Computed values

Crystal  Case  Theory  Remark  Oxygen-17 quadrupolar coupling C_Q [MHz]  Quadrupolar asymmetry parameter ηQ
amorphous InGaZnO4  O atom (bonded to 2 Ga and 1 Zn; 2.48 Å from the defect) at an O vacancy (charge +2; the missing O was bonded to 2 Ga and 1 Zn; nearest metals Ga at 1.6 Å, Zn at 1.9 Å, Zn at 2.5 Å, Ga at 2.8 Å and Zn at 3.1 Å)  r²SCAN  such values missed their lab check; a learned potential made the glass; includes a lasting rearrangement of the glass  4.23  0.88